Calculated properties

| formula | space group | case | theory | remark | result |
|---|---|---|---|---|---|
| HfN₆Ti₃Zr₂ | C2/m | - | SevenNet-0 (machine-learned potential) | - | modulus of rigidity (Hill average) 114.4 GPa; VRH-averaged elastic modulus E 301.6 GPa |
| ordered W₀.₅Mo₀.₅S₂ | Pmmn | two-dimensional (2D) nanosheet, 1 layer | HSE06@PBE | - | valence band maximum below the vacuum level 6.0 eV |
| Cs₂H₆O₆Sn | R3̄ | - | GGA-PBE | - | modulus of rigidity (Hill average) 4.75 GPa; VRH-averaged elastic modulus E 13.19 GPa; elastic stiffness c11 29.39 GPa; elastic stiffness c12 14.02 GPa; elastic stiffness c13 17.70 GPa; elastic stiffness c33 20.58 GPa |
| Co₃NiSi₈ | I4/mmm | neutral Oᵢ, 24-atom cell, from the pure elements | LDA | doubtful | defect formation energy -1.2 eV |